| formula | symmetry | functional | result |
|---|---|---|---|
| ScMnP | Pnma | DFT (r2SCAN) | (ρλ)_max (worst transport axis) 68.9 ×10⁻¹⁶ Ω m²; spin polarization of the current -45 % |
| La₅Ag₃ | P4/mmm | DFT (r2SCAN) | (ρλ)_max (worst transport axis) 242 ×10⁻¹⁶ Ω m² |
| Hf₆IrBi₂ | P6̄2m | DFT (r2SCAN) | (ρλ)_max (worst transport axis) 60.6 ×10⁻¹⁶ Ω m² |
| SrMnRhGe₂ | I4̄m2 | DFT (r2SCAN) | (ρλ)_max (worst transport axis) 52.1 ×10⁻¹⁶ Ω m² |
| Mg₂Fe₁₂P₇ | Pm | DFT (r2SCAN) | (ρλ)_max (worst transport axis) 67.9 ×10⁻¹⁶ Ω m²; spin polarization of the current -22 % |
| Sc₄C₅ | Pbam | DFT (r2SCAN) | (ρλ)_max (worst transport axis) 24.4 ×10⁻¹⁶ Ω m² |
| Ca₅Pd | Pnma | DFT (r2SCAN) | (ρλ)_max (worst transport axis) 32.1 ×10⁻¹⁶ Ω m² |
| Nb₄ZnInC₂ | P6̄m2 | DFT (r2SCAN) | (ρλ)_max (worst transport axis) 28.0 ×10⁻¹⁶ Ω m² |
| La₁₀Si₃Sb₃ | P6̄2m | DFT (r2SCAN) | (ρλ)_max (worst transport axis) 40.1 ×10⁻¹⁶ Ω m²; spin polarization of the current 43 % |
| BaLa₂MgRu | P4/mmm | DFT (r2SCAN) | (ρλ)_max (worst transport axis) 28.0 ×10⁻¹⁶ Ω m² |
| BiMnO₄ | I4₁md | r2SCAN+U | (ρλ)_max (worst transport axis) 76.8 ×10⁻¹⁶ Ω m²; spin polarization of the current -14 % |
| Ga₈Ge | Fmmm | DFT (r2SCAN) | (ρλ)_max (worst transport axis) 8.48 ×10⁻¹⁶ Ω m² |
| CaCu2Si2 | P4/nmm | DFT (r2SCAN) | (ρλ)_max (worst transport axis) 14.8 ×10⁻¹⁶ Ω m² |
| Mg₂Ni₃Zn | R3̄m | DFT (r2SCAN) | (ρλ)_max (worst transport axis) 12.2 ×10⁻¹⁶ Ω m² |
| NbIr2Cu | I4/mmm | DFT (r2SCAN) | (ρλ)_max (worst transport axis) 12.1 ×10⁻¹⁶ Ω m² |
| Ca₅InAl₅ | P6̄m2 | DFT (r2SCAN) | (ρλ)_max (worst transport axis) 27.7 ×10⁻¹⁶ Ω m² |